Simulation summary

compound, case, theory, remark, result
Hf0.5Zr0.5O2:K (6.25 cat%) in the monoclinic P21/c phase with compensating V_O on 4.69% of sites, "zero pressure, one Hf15Zr15K2O61 SQS", DFT (PBEsol), -, "direction-averaged clamped-strain static permittivity 18.9; smallest eigenvalue of the static εr tensor at zero strain change 16.1; ε2^S (static, ε1^S ≤ ε2^S ≤ ε3^S, principal values) 20.1; largest principal static dielectric constant at fixed strain 20.4"
"Mg-doped monoclinic HfO2 (P21/c) with 3.12% of cation sites doped, charge-compensating O vacancies on 1.56% of O sites and uncompensated O vacancies on a further 1.56%", "zero pressure, one Hf31MgO62 SQS", DFT (r2SCAN), not checked against measurements, "direction-averaged clamped-strain static permittivity 17.4; mean electronic dielectric constant 4.63; smallest eigenvalue of the static εr tensor at zero strain change 14.6; ε2^S (static, ε1^S ≤ ε2^S ≤ ε3^S, principal values) 18.1; largest principal static dielectric constant at fixed strain 19.6"
perovskite BaTiO3 with 2 substitutional Gd_Ba and 1 V_Ba in 8 formula units, "most stable ordering found, relaxed to zero stress, space group P4mm, pc axes ordered a ≤ b ≤ c, single domain at 0 K, clamped lattice", r2SCAN+rVV10 with PBEsol's Born charges and ε∞, "this method missed its lab check; functionals give different forms of the perovskite cell; the cell is polar, so this may be a frozen ferroelectric's response", mean zero-frequency dielectric permittivity ε(0) 45.7; εs along a 60.0; εb(0) 60.0; zero-frequency relative permittivity for E ∥ c 17.0
"monoclinic ZrO2, space group P21/c, with Ge on 6.25% and Sn on 6.25% of cation sites", "zero pressure, one Zr28Ge2Sn2O64 SQS", hybrid DFT (HSE06), -, "direction-averaged clamped-strain static permittivity 19.2; smallest eigenvalue of the static εr tensor at zero strain change 16.1; ε2^S (static, ε1^S ≤ ε2^S ≤ ε3^S, principal values) 19.4; largest principal static dielectric constant at fixed strain 22.0"
"polar orthorhombic HfO2 (No. 29) with La on 12.5% of cation sites, filling adjacent cation planes perpendicular to the b axis one after another, and compensating vacancies on 3.12% of O sites", "Hf28La4O62 periodic cell, no epitaxial constraint, relaxed lattice", DFT-LDA, -, "direction-averaged clamped-strain static permittivity 26.2; long-axis (a) static dielectric constant, strain-clamped 22.4; ε22(0), electronic plus ionic, at fixed strain 23.8; static relative permittivity εr along the polar c-axis at constant strain 32.3"
tetragonal (P42/nmc) Hf0.75Zr0.25O2 with Gd on 12.5% of the cation sites and compensating vacancies on 3.12% of the O sites, "stress-free, one quasi-random Hf21Zr7Gd4O62 cell", DFT (r2SCAN), "the same calculation in r2SCAN+rVV10 missed its lab check; the tetragonal cell is distorted, and is tetragonal only on average; the cell is held, and may deform if free; linear only in small fields; nearer to cubic than to tetragonal", "direction-averaged clamped-strain static permittivity 28.3; smallest eigenvalue of the static εr tensor at zero strain change 25.4; ε2^S (static, ε1^S ≤ ε2^S ≤ ε3^S, principal values) 28.4; largest principal static dielectric constant at fixed strain 31.3"
cell of 16 MgO formula units in the NaCl structure with 4 Zn substituting for Mg, "one quasi-random cell, stress-free, space group Fmm2, pseudocubic axes a ≤ b ≤ c, single domain at 0 K and fixed strain", r2SCAN+rVV10 with PBEsol's Born charges and ε∞, "this method missed its lab check; r2SCAN+rVV10 misses the rise in permittivity seen in real (Be,Mg)O films", mean zero-frequency dielectric permittivity ε(0) 11.6; εs along a 11.6; εb(0) 11.6; zero-frequency relative permittivity for E ∥ c 11.6
anatase cell of 16 TiO2 units in which zinc replaces 1 of the titanium atoms and fluorine replaces 2 of the oxygen atoms, "energetically most favorable arrangement found, stress-free cell (P-4m2), referred to ideal anatase axes with a ≤ b, mechanically clamped single-domain response at 0 K", DFT-LDA, the same calculation in r2SCAN+rVV10 missed its lab check, mean zero-frequency dielectric permittivity ε(0) 40.7; εs along a 48.2; εb(0) 48.2; zero-frequency relative permittivity for E ∥ c 25.6